Relaxed structures from a DFT study of interstitial C at the 30° Shockley partial in Ge (Fd-3m)

They can include metastable forms and reference structures, such as a clean host or a free molecule. Learned potentials proposed many of the starting structures, and made any amorphous part.

The defect in the dipole's cell (CGe576, charge -1, net moment 0.3 μB), relaxed in r2SCAN:
577
Lattice="21.4749 -19.7064 0.976 20.3655 19.7064 -0.8394 0 0 16.0607" pbc="T T T"
Ge 12.51 9.415 -0.346
Ge 28.77 10.256 -0.264
Ge 17.225 6.143 -0.164
Ge 26.497 6.96 -0.171
Ge 19.524 9.418 -0.152
Ge 26.472 9.411 -0.188
Ge 14.85 10.23 -0.225
Ge 14.873 12.701 -0.214
Ge 17.281 3.685 -0.089
Ge 24.252 3.684 -0.063
Ge 24.191 6.138 -0.126
Ge 19.546 6.959 -0.131
Ge 21.843 10.235 -0.143
Ge 21.849 12.694 -0.12
Ge 17.212 13.518 -0.137
Ge 24.164 13.515 -0.142
Ge 17.269 15.982 -0.058
Ge 24.201 15.971 -0.079
Ge 21.949 2.859 -0.043
Ge 19.611 16.811 -0.034
Ge 19.752 -0.417 0.091
Ge 15.201 0.404 0.079
Ge 22.052 0.404 0.072
Ge 12.936 -0.43 0.162
Ge 12.969 -2.9 0.293
Ge 26.895 -2.869 0.263
Ge 31.549 -3.707 0.41
Ge 10.745 -6.299 0.468
Ge 31.619 -6.173 0.507
Ge 10.739 -3.893 0.463
Ge 8.408 -7.02 0.591
Ge 33.931 -3.091 0.645
Ge 6.138 -2.893 0.703
Ge 34.368 -0.741 0.713
Ge 6.2 -0.41 0.874
Ge 3.944 0.427 0.97
Ge 41.279 -0.423 1.114
Ge 38.992 0.426 1.156
Ge 4.229 2.884 1.193
Ge 6.597 3.682 1.272
Ge 6.643 6.148 1.363
Ge 34.55 3.735 1.55
Ge 34.582 6.184 1.552
Ge 8.993 6.932 1.576
Ge 11.338 10.259 1.633
Ge 13.711 6.132 1.745
Ge 29.962 7.011 1.7
Ge 29.944 9.45 1.71
Ge 9.6 -0.651 1.797
Ge 11.437 2.807 1.754
Ge 32.246 2.963 1.828
Ge 13.756 3.667 1.837
Ge 27.672 6.149 1.824
Ge 16.039 6.956 1.826
Ge 16.027 9.421 1.796
Ge 25.314 10.227 1.826
Ge 25.312 12.677 1.844
Ge 18.463 2.861 1.942
Ge 25.429 2.863 1.944
Ge 27.724 3.693 1.891
Ge 20.715 6.136 1.886
Ge 23.028 6.954 1.881
Ge 23.002 9.409 1.861
Ge 18.355 10.238 1.85
Ge 18.369 12.7 1.873
Ge 20.695 13.52 1.895
Ge 25.567 0.406 2.032
Ge 20.775 3.68 1.951
Ge 20.745 15.98 1.965
Ge 23.07 16.806 1.951
Ge 16.291 -0.42 2.138
Ge 23.264 -0.419 2.066
Ge 30.193 -0.417 2.077
Ge 11.75 0.383 2.143
Ge 18.591 0.407 2.096
Ge 18.757 -16.805 2.197
Ge 21.082 -15.983 2.169
Ge 21.136 -13.523 2.248
Ge 21.069 -3.691 2.207
Ge 16.422 -2.875 2.228
Ge 23.382 -2.874 2.212
Ge 16.519 -12.689 2.311
Ge 23.462 -12.71 2.259
Ge 16.521 -10.238 2.336
Ge 23.477 -10.248 2.292
Ge 18.834 -9.419 2.292
Ge 25.806 -9.438 2.338
Ge 18.811 -6.965 2.279
Ge 25.795 -6.974 2.318
Ge 21.125 -6.147 2.266
Ge 14.129 -3.71 2.296
Ge 28.084 -3.69 2.312
C 34.014 0.068 2.297
Ge 14.172 -6.163 2.352
Ge 28.124 -6.157 2.396
Ge 9.58 -3.007 2.436
Ge 30.411 -2.853 2.395
Ge 30.485 -10.291 2.503
Ge 11.895 -9.456 2.468
Ge 11.881 -7.018 2.487
Ge 32.824 -6.963 2.559
Ge 7.253 -6.215 2.616
Ge 35.162 -6.138 2.74
Ge 7.275 -3.777 2.655
Ge 32.263 0.668 2.742
Ge 35.171 -3.65 2.77
Ge 7.574 0.375 2.797
Ge 37.537 -2.855 2.893
Ge 2.829 -0.428 2.971
Ge 0.547 0.42 3.027
Ge 37.701 -0.375 3.091
Ge 7.8 2.823 3.26
Ge 35.476 0.63 3.404
Ge 35.712 3.049 3.564
Ge 10.174 6.074 3.619
Ge 33.432 7.014 3.585
Ge 10.171 3.579 3.688
Ge 31.089 6.314 3.733
Ge 12.509 6.934 3.723
Ge 12.512 9.419 3.669
Ge 28.788 10.241 3.746
Ge 31.093 3.913 3.769
Ge 26.509 6.966 3.837
Ge 26.479 9.417 3.823
Ge 14.844 10.252 3.782
Ge 14.856 12.731 3.79
Ge 14.954 2.852 3.888
Ge 28.879 2.882 3.903
Ge 17.276 3.677 3.928
Ge 24.26 3.681 3.946
Ge 17.22 6.137 3.851
Ge 24.203 6.137 3.885
Ge 19.542 6.955 3.883
Ge 19.525 9.415 3.859
Ge 21.845 10.235 3.869
Ge 21.857 12.695 3.889
Ge 17.195 13.541 3.867
Ge 24.177 13.514 3.867
Ge 17.227 16.011 3.931
Ge 24.223 15.973 3.927
Ge 28.931 0.404 4.025
Ge 21.957 2.86 3.967
Ge 19.576 16.818 3.973
Ge 19.801 -0.415 4.091
Ge 26.657 -0.415 4.092
Ge 15.078 0.4 4.126
Ge 22.101 0.406 4.071
Ge 22.216 -16.815 4.165
Ge 24.556 -15.988 4.186
Ge 17.66 -15.921 4.244
Ge 17.596 -3.694 4.234
Ge 24.562 -3.695 4.243
Ge 19.898 -2.87 4.204
Ge 12.771 -0.457 4.238
Ge 17.686 -13.478 4.302
Ge 24.617 -13.527 4.27
Ge 19.997 -12.676 4.267
Ge 26.957 -12.718 4.336
Ge 20 -10.224 4.297
Ge 22.318 -9.417 4.297
Ge 15.345 -6.969 4.347
Ge 22.295 -6.961 4.283
Ge 24.616 -6.152 4.31
Ge 17.651 -6.147 4.289
Ge 12.972 -2.903 4.314
Ge 26.876 -2.866 4.282
Ge 13.068 -10.261 4.442
Ge 26.983 -10.248 4.359
Ge 15.367 -9.418 4.356
Ge 29.331 -6.951 4.432
Ge 29.322 -9.435 4.483
Ge 10.699 -6.17 4.49
Ge 31.669 -6.093 4.534
Ge 10.683 -3.708 4.493
Ge 31.681 -3.596 4.469
Ge 8.406 -7.02 4.605
Ge 6.183 -2.925 4.706
Ge 34.056 -2.789 4.817
Ge 6.401 -0.46 4.817
Ge 4.099 0.407 4.929
Ge 41.168 -0.413 5.127
Ge 38.864 0.434 5.163
Ge 32.249 0.713 5.228
Ge 4.253 2.876 5.194
Ge 6.613 3.677 5.266
Ge 34.404 -0.371 5.369
Ge 6.656 6.147 5.366
Ge 34.566 3.869 5.572
Ge 34.579 6.284 5.603
Ge 9.001 6.936 5.585
Ge 11.344 10.268 5.648
Ge 32.271 3.082 5.722
Ge 11.407 2.789 5.783
Ge 13.702 6.12 5.763
Ge 27.663 6.158 5.846
Ge 16.033 6.952 5.836
Ge 29.947 7.038 5.774
Ge 16.024 9.421 5.799
Ge 29.937 9.47 5.758
Ge 25.314 10.223 5.84
Ge 13.74 3.649 5.856
Ge 27.706 3.702 5.898
Ge 20.719 6.135 5.896
Ge 23.031 6.953 5.889
Ge 23.003 9.407 5.871
Ge 18.353 10.24 5.855
Ge 18.369 12.705 5.868
Ge 25.308 12.672 5.863
Ge 20.699 13.521 5.898
Ge 23.076 16.809 5.948
Ge 30.201 -0.363 6.022
Ge 18.47 2.859 5.952
Ge 25.415 2.867 5.969
Ge 20.779 3.679 5.962
Ge 20.747 15.982 5.957
Ge 16.329 -0.422 6.103
Ge 23.232 -0.417 6.115
Ge 18.62 0.406 6.077
Ge 25.523 0.411 6.095
Ge 18.75 -16.806 6.221
Ge 21.077 -15.982 6.191
Ge 21.067 -3.688 6.226
Ge 16.427 -2.877 6.234
Ge 23.377 -2.871 6.231
Ge 21.131 -13.521 6.265
Ge 16.533 -12.659 6.331
Ge 23.457 -12.702 6.278
Ge 23.479 -10.24 6.307
Ge 18.84 -9.406 6.312
Ge 18.812 -6.955 6.302
Ge 25.803 -6.962 6.332
Ge 21.125 -6.142 6.285
Ge 14.135 -3.713 6.317
Ge 28.097 -3.666 6.325
Ge 11.584 0.357 6.264
Ge 16.529 -10.215 6.358
Ge 25.81 -9.428 6.356
Ge 11.885 -7.023 6.449
Ge 14.178 -6.165 6.361
Ge 28.133 -6.136 6.409
Ge 30.426 -2.803 6.402
Ge 30.492 -10.285 6.517
Ge 11.895 -9.459 6.456
Ge 32.835 -6.952 6.579
Ge 7.247 -6.223 6.636
Ge 9.55 -3 6.584
Ge 7.255 -3.787 6.701
Ge 35.176 -6.144 6.775
Ge 35.212 -3.668 6.835
Ge 37.573 -2.87 6.945
Ge 2.879 -0.422 6.907
Ge 7.402 0.412 6.913
Ge 0.585 0.419 6.966
Ge 37.745 -0.4 7.207
Ge 9.536 -0.647 7.255
Ge 7.766 2.845 7.291
Ge 35.456 0.478 7.412
Ge 35.659 2.943 7.521
Ge 10.167 6.079 7.637
Ge 33.416 7.059 7.628
Ge 10.153 3.587 7.708
Ge 12.505 6.934 7.738
Ge 12.515 9.416 7.681
Ge 31.136 3.765 7.782
Ge 31.121 6.214 7.753
Ge 26.472 9.413 7.842
Ge 14.853 10.234 7.796
Ge 28.768 10.263 7.771
Ge 14.88 12.706 7.801
Ge 14.969 2.85 7.899
Ge 28.863 2.907 7.913
Ge 17.284 3.681 7.937
Ge 17.229 6.138 7.857
Ge 24.19 6.14 7.904
Ge 19.548 6.958 7.893
Ge 26.495 6.963 7.858
Ge 19.526 9.417 7.867
Ge 21.846 10.234 7.88
Ge 21.851 12.693 7.899
Ge 17.219 13.519 7.882
Ge 24.167 13.513 7.881
Ge 17.281 15.981 7.949
Ge 24.202 15.97 7.94
Ge 29.031 0.456 8.021
Ge 21.946 2.861 7.987
Ge 24.247 3.686 7.967
Ge 19.622 16.809 7.989
Ge 19.752 -0.415 8.122
Ge 26.74 -0.408 8.094
Ge 15.205 0.403 8.109
Ge 22.051 0.406 8.102
Ge 22.233 -16.818 8.169
Ge 24.57 -15.992 8.188
Ge 19.889 -2.869 8.222
Ge 12.939 -0.431 8.193
Ge 17.617 -15.968 8.255
Ge 17.662 -13.51 8.321
Ge 24.624 -13.53 8.276
Ge 19.981 -12.696 8.284
Ge 26.964 -12.726 8.344
Ge 19.994 -10.238 8.313
Ge 22.314 -9.423 8.313
Ge 22.297 -6.964 8.298
Ge 17.64 -6.142 8.308
Ge 24.619 -6.149 8.324
Ge 17.586 -3.688 8.253
Ge 24.565 -3.689 8.256
Ge 12.97 -2.9 8.323
Ge 26.885 -2.863 8.296
Ge 26.985 -10.254 8.372
Ge 15.36 -9.414 8.378
Ge 15.334 -6.967 8.368
Ge 29.327 -6.952 8.446
Ge 13.043 -10.212 8.477
Ge 29.322 -9.437 8.495
Ge 10.746 -6.301 8.499
Ge 31.662 -6.093 8.546
Ge 10.74 -3.894 8.494
Ge 31.665 -3.597 8.483
Ge 8.407 -7.015 8.624
Ge 6.139 -2.896 8.725
Ge 34.039 -2.828 8.86
Ge 6.207 -0.412 8.885
Ge 3.954 0.428 8.972
Ge 41.309 -0.426 9.116
Ge 39.03 0.422 9.16
Ge 4.233 2.884 9.218
Ge 6.6 3.683 9.3
Ge 34.256 -0.382 9.379
Ge 6.647 6.15 9.39
Ge 34.562 3.787 9.569
Ge 34.581 6.224 9.598
Ge 8.996 6.934 9.604
Ge 11.346 10.26 9.66
Ge 9.597 -0.651 9.823
Ge 11.437 2.805 9.783
Ge 32.26 3.016 9.805
Ge 13.713 6.127 9.771
Ge 16.044 6.944 9.847
Ge 29.946 7.037 9.753
Ge 16.036 9.403 9.809
Ge 29.936 9.47 9.756
Ge 13.756 3.664 9.865
Ge 27.708 3.709 9.926
Ge 20.714 6.139 9.915
Ge 27.662 6.163 9.862
Ge 23.027 6.956 9.912
Ge 23.001 9.411 9.89
Ge 18.361 10.23 9.872
Ge 25.312 10.229 9.858
Ge 18.381 12.69 9.889
Ge 25.31 12.679 9.874
Ge 20.705 13.513 9.918
Ge 18.463 2.863 9.973
Ge 25.417 2.869 9.98
Ge 20.774 3.682 9.983
Ge 20.76 15.971 9.985
Ge 23.082 16.804 9.975
Ge 23.248 -0.417 10.108
Ge 30.094 -0.39 10.086
Ge 18.594 0.409 10.129
Ge 25.542 0.413 10.08
Ge 18.771 -16.814 10.222
Ge 21.09 -15.983 10.196
Ge 21.065 -3.69 10.238
Ge 23.375 -2.872 10.242
Ge 16.293 -0.418 10.171
Ge 11.748 0.381 10.171
Ge 21.139 -13.525 10.276
Ge 16.524 -12.678 10.347
Ge 23.464 -12.708 10.289
Ge 23.479 -10.247 10.321
Ge 18.835 -9.415 10.324
Ge 18.811 -6.962 10.311
Ge 25.796 -6.971 10.347
Ge 21.123 -6.145 10.297
Ge 14.129 -3.706 10.329
Ge 28.082 -3.683 10.342
Ge 16.422 -2.873 10.26
Ge 16.524 -10.23 10.371
Ge 25.808 -9.435 10.368
Ge 14.171 -6.158 10.386
Ge 28.125 -6.149 10.426
Ge 30.402 -2.823 10.42
Ge 32.246 0.649 10.411
Ge 30.492 -10.287 10.531
Ge 11.889 -9.442 10.516
Ge 11.878 -7.007 10.527
Ge 9.578 -3.007 10.466
Ge 32.843 -6.96 10.583
Ge 7.251 -6.213 10.649
Ge 7.272 -3.775 10.685
Ge 35.194 -6.175 10.776
Ge 35.249 -3.707 10.832
Ge 7.567 0.373 10.822
Ge 37.615 -2.9 10.944
Ge 2.87 -0.431 10.977
Ge 0.603 0.417 11.021
Ge 37.915 -0.44 11.15
Ge 35.661 0.403 11.256
Ge 7.797 2.82 11.289
Ge 35.705 2.884 11.506
Ge 10.173 6.069 11.647
Ge 33.431 7.011 11.631
Ge 10.169 3.575 11.716
Ge 12.514 9.405 11.694
Ge 31.107 3.883 11.786
Ge 31.093 6.292 11.759
Ge 12.509 6.924 11.75
Ge 14.859 10.203 11.802
Ge 28.782 10.248 11.791
Ge 14.891 12.662 11.799
Ge 14.952 2.853 11.919
Ge 28.875 2.89 11.926
Ge 17.219 6.137 11.881
Ge 24.199 6.141 11.921
Ge 19.541 6.956 11.914
Ge 26.503 6.971 11.876
Ge 19.524 9.416 11.89
Ge 26.474 9.422 11.859
Ge 21.844 10.235 11.9
Ge 21.857 12.694 11.921
Ge 17.22 13.499 11.898
Ge 24.176 13.515 11.9
Ge 21.954 2.863 12.003
Ge 17.275 3.677 11.959
Ge 24.256 3.685 11.984
Ge 17.282 15.959 11.968
Ge 24.223 15.974 11.96
Ge 19.619 16.801 12.006
Ge 19.799 -0.413 12.13
Ge 26.651 -0.415 12.13
Ge 22.098 0.408 12.114
Ge 28.92 0.42 12.071
Ge 22.227 -16.817 12.19
Ge 24.562 -15.988 12.213
Ge 19.897 -2.869 12.237
Ge 15.076 0.402 12.157
Ge 17.639 -15.98 12.258
Ge 17.671 -13.522 12.33
Ge 24.62 -13.528 12.298
Ge 19.985 -12.701 12.295
Ge 19.991 -10.243 12.326
Ge 22.31 -9.428 12.326
Ge 22.289 -6.97 12.312
Ge 24.61 -6.157 12.338
Ge 17.65 -6.147 12.321
Ge 17.594 -3.694 12.266
Ge 24.551 -3.699 12.27
Ge 12.97 -2.9 12.346
Ge 26.863 -2.868 12.306
Ge 12.768 -0.455 12.27
Ge 26.959 -12.72 12.364
Ge 26.983 -10.251 12.388
Ge 15.365 -9.418 12.39
Ge 15.344 -6.969 12.38
Ge 13.067 -10.263 12.483
Ge 29.323 -9.441 12.51
Ge 29.331 -6.958 12.456
Ge 10.694 -6.162 12.528
Ge 10.679 -3.702 12.527
Ge 31.687 -3.614 12.479
Ge 8.401 -7.013 12.644
Ge 31.671 -6.108 12.551
Ge 6.182 -2.924 12.738
Ge 34.089 -2.878 12.835
Ge 6.399 -0.459 12.852
Ge 4.097 0.405 12.965
Ge 32.346 0.623 12.985
Ge 41.31 -0.436 13.14
Ge 34.502 -0.447 13.212
Ge 39.058 0.418 13.166
Ge 4.251 2.873 13.226
Ge 6.611 3.672 13.296
Ge 6.653 6.14 13.396
Ge 34.598 3.751 13.555
Ge 34.597 6.197 13.608
Ge 8.999 6.926 13.613
Ge 32.302 2.973 13.69
Ge 11.342 10.248 13.672
Ge 11.404 2.789 13.814
Ge 13.7 6.119 13.795
Ge 29.957 7.011 13.807
Ge 16.026 9.412 13.839
Ge 29.942 9.451 13.79
Ge 13.737 3.649 13.888
Ge 27.715 3.7 13.932
Ge 20.715 6.138 13.93
Ge 27.664 6.155 13.88
Ge 16.033 6.947 13.872
Ge 23.027 6.956 13.925
Ge 22.999 9.41 13.906
Ge 18.356 10.232 13.895
Ge 25.309 10.226 13.876
Ge 18.375 12.694 13.915
Ge 25.304 12.675 13.899
Ge 20.702 13.516 13.937
Ge 30.292 -0.376 13.991
Ge 18.467 2.863 13.987
Ge 25.423 2.865 14.001
Ge 20.777 3.682 13.996
Ge 20.758 15.976 14.005
Ge 23.083 16.809 13.988
Ge 16.326 -0.421 14.135
Ge 18.615 0.409 14.111
Ge 25.541 0.409 14.143
Ge 18.766 -16.818 14.242
Ge 21.086 -15.983 14.217
Ge 23.243 -0.418 14.155
Ge 21.135 -13.525 14.293
Ge 23.459 -12.705 14.307
Ge 23.477 -10.245 14.336
Ge 18.836 -9.418 14.341
Ge 18.81 -6.964 14.331
Ge 21.123 -6.147 14.315
Ge 14.133 -3.713 14.349
Ge 21.066 -3.691 14.257
Ge 28.081 -3.679 14.339
Ge 16.425 -2.876 14.265
Ge 23.377 -2.874 14.262
Ge 11.578 0.358 14.296
Ge 16.53 -12.684 14.354
Ge 16.525 -10.234 14.384
Ge 25.806 -9.435 14.384
Ge 25.797 -6.97 14.359
Ge 14.176 -6.165 14.392
Ge 28.127 -6.15 14.432
Ge 30.406 -2.828 14.392
Ge 30.488 -10.297 14.544
Ge 11.894 -9.46 14.491
Ge 11.883 -7.023 14.482
Ge 32.831 -6.978 14.597
Ge 9.546 -2.994 14.619
Ge 7.242 -6.218 14.673
Ge 7.251 -3.782 14.737
Ge 35.202 -6.246 14.768
Ge 35.261 -3.804 14.794
Ge 37.608 -2.924 14.959
Ge 2.893 -0.423 14.962
Ge 0.603 0.413 15.031
Ge 7.391 0.412 14.954
Ge 37.959 -0.468 15.141
Ge 35.722 0.403 15.181
Ge 9.529 -0.644 15.293
Ge 7.762 2.845 15.324
Ge 35.67 2.867 15.549
Ge 33.435 7.012 15.634
Ge 10.151 3.586 15.74
Ge 10.164 6.078 15.669
Ge 31.178 3.676 15.8
Ge 31.149 6.148 15.765
Ge 12.503 6.933 15.771
Ge 14.967 2.852 15.931
Ge 28.884 2.885 15.936
Ge 29.136 0.44 16.042
Ge 26.81 -0.413 16.12
Ge 22.229 -16.821 16.204
Ge 24.566 -15.997 16.221
Ge 17.613 -15.987 16.277
Ge 17.661 -13.526 16.346
Ge 24.618 -13.538 16.307
Ge 19.98 -12.705 16.312
Ge 19.992 -10.246 16.342
Ge 22.312 -9.427 16.343
Ge 22.298 -6.967 16.327
Ge 17.639 -6.147 16.337
Ge 17.586 -3.692 16.282
Ge 24.57 -3.69 16.286
Ge 19.889 -2.871 16.253
Ge 26.957 -12.74 16.375
Ge 26.971 -10.273 16.401
Ge 15.359 -9.425 16.403
Ge 15.333 -6.975 16.395
Ge 24.621 -6.151 16.353
Ge 13.05 -10.246 16.492
Ge 29.304 -9.47 16.524
Ge 29.293 -6.998 16.471
